Task: estimate the DFT-PBE result for Y2GeSiO7 (Pm).
Answer: atomic volume 13.7 Å^3/atom

Q: What does SevenNet-l3i5+D3(BJ) (machine-learned potential) give for tetragonal Sr2ScNbO6 (P4/mmm) (remark: without LO-TO splitting)?
A: The maximum zone-center phonon frequency (no LO-TO splitting) is 777 1/cm.

Q: What does DFT-PBE give for spinel ZnAl2S4 ([110] axis strained uniaxially by +1.6%)?
A: The direction-averaged hole mass mh (harmonic mean) is 0.632 m0, the strain energy is 1.626 meV/atom and the σ (uniaxial, tension positive) is 1.863 GPa.

Q: What does PET-OMat-S (machine-learned potential) give for tetragonal WS3 (P4/mbm) (remark: doubtful: it relaxed to a cell whose proportions differ from the given one's by over 8%)?
A: The E_f is -0.24 eV/atom.

Q: What does PET-MAD-S 1.6 (machine-learned potential) give for orthorhombic Li2YTe2F (Cmmm)?
A: The compression modulus is 43 GPa.

Q: What does PET-MAD-S 1.6 (machine-learned potential) give for Sr2ZrTiO6 (I4/m) (-0.5% uniaxial strain along [001])?
A: The strain energy is 0.301 meV/atom and the σ (uniaxial, tension positive) is -1.442 GPa.

Q: What does PBE+D3(BJ) give for monoclinic BiSb3SeTe5 (Cm) ((100) biaxial strain, ε = -1.2%)?
A: The a-axis lattice constant is 20.19 Å, the b-axis lattice constant is 4.205 Å, the lattice constant c is 7.295 Å, the D_calc is 6.974 g/cm^3, the ⟨dNN⟩ is 2.966 Å and the minimum first-shell coordination distance d_min of Sb is 2.812 Å.

Q: What does DFT-PBE give for a sheet of GeS?
A: The VBM depth below vacuum is 5.10 eV.

Task: estimate the DFT-PBEsol result for B1 LaSe.
Answer: C44 16.19 GPa

Task: estimate the SevenNet-l3i5 (machine-learned potential) result for orthorhombic Cu2FeSnS4 (Fmm2) ((001) biaxial strain, ε = +1.5%).
Answer: strain energy 1.812 meV/atom and mean in-plane stress (negative in compression) 0.955 GPa

Task: estimate the DFT-PBE result for tetragonal Sr2AgTlO4 (P4/mmm).
Answer: theoretical energy band gap 0.00 eV

Q: What does DFT-PBEsol give for trigonal ScGaN2 (P3m1)?
A: The theoretical energy band gap is 2.08 eV.

Q: What does DFT (LDA) give for cubic Mn6AlGaC2 (Fm-3m)?
A: The density of electronic states g(E) within roughly 0.2 eV on either side of the Fermi level is 0.803 states/eV per atom, the degree of spin polarisation around EF is -29.41 % and the largest atomic spin magnetic moment is 1.189 Bohr magnetons.

Task: estimate the DFT-PBEsol result for tetragonal Sr2AlNbO6 (P4/mmm) ([100] axis strained uniaxially by -0.75%) (remark: doubtful).
Answer: direction-averaged hole mass mh (harmonic mean) 1.336 m0

Experiment gives unstrained AgAlO2 (β, cristobalite type) a band gap of 2.95 eV.
Task: estimate the DFT-r2SCAN result for AgAlO2 (P63/mmc) (+1.5% biaxial strain in the (0001) plane, other dimensions held).
Answer: theoretical energy band gap 1.96 eV

Task: estimate the DFT-r2SCAN result for trigonal Al6PN5 (P31m).
Answer: atomic volume 11.7 Å^3/atom